{"compound": "SrZn2", "space_group": "Fd-3m", "method": "revPBE", "formation energy [eV per atom]": -0.15}
{"compound": "InCu3O2", "space_group": "Pmma", "method": "DFT-r2SCAN", "remark": "doubtful", "formation energy [eV per atom]": -0.48}